Task: estimate the rSCAN result for ε-Fe2N-type V2C.
Answer: ΔH_f -0.61 eV per atom
Measurements on V2C (phase not stated) find a formation enthalpy of -147.4 kJ/mol.

Task: estimate the RPA@r2SCAN result for MgCdO2 [Pmmn].
Answer: ΔH_f -2.10 eV per atom

Task: estimate the OFR2 result for barium hafnium nitride (BaHfN2) [I-42d].
Answer: ΔH_f -1.52 eV per atom

Q: What does PBEsol give for beryllium copper gallium selenide (BeCuGaSe3) [Cm]?
A: The ΔH_f is -0.55 eV per atom.

Q: What does vdW-DF2 give for cadmium mercury zinc selenide (CdHgZn2Se4) [P-42m]?
A: The ΔH_f is -0.52 eV per atom.

Task: estimate the optB88-vdW result for Pb4Se3Te [Pmmm] (remark: doubtful: it includes the strain energy of another functional's geometry).
Answer: ΔH_f -0.56 eV per atom

Q: What does MS-B86bl give for intermetallic SrAg5In [I-4m2] (remark: doubtful: it includes the strain energy of another functional's geometry)?
A: The ΔH_f is -0.21 eV per atom.

Task: estimate the r2SCAN+D3(BJ) result for rubidium bismuth fluoride (Rb3BiF6) [R3] (remark: doubtful: it includes the strain energy of another functional's geometry).
Answer: ΔH_f -2.84 eV per atom

Q: What does SG4 give for intermetallic MgYAl4 [Immm]?
A: The ΔH_f is -0.27 eV per atom.

Q: What does PBEsol give for Hf2RhCu [P4/mmm]?
A: The ΔH_f is -0.47 eV per atom.

Task: estimate the HSE06 result for intermetallic BaAgAl2 [R-3m] (remark: doubtful: it includes the strain energy of another functional's geometry).
Answer: ΔH_f -0.22 eV per atom

Task: estimate the r2SCAN result for Y3SbSe2 [Immm].
Answer: ΔH_f -1.83 eV per atom

Task: estimate the r2SCAN+rVV10 result for hafnium niobium vanadium nitride (HfNbVN3) [P312].
Answer: ΔH_f -1.35 eV per atom

Q: What does LDA give for TlSiTe3 [C2/m] (remark: doubtful: it includes the strain energy of another functional's geometry)?
A: The ΔH_f is -0.02 eV per atom.

Q: What does SCAN give for intermetallic IrRuCuAl [F-43m]?
A: The ΔH_f is -0.31 eV per atom.

Task: estimate the rVV10 result for magnesium tungsten oxide (MgWO4) [C2/c].
Answer: ΔH_f -2.58 eV per atom
Experimentally, MgWO4 (P2/c) has a formation enthalpy of -345.2 kcal/mol (298 K).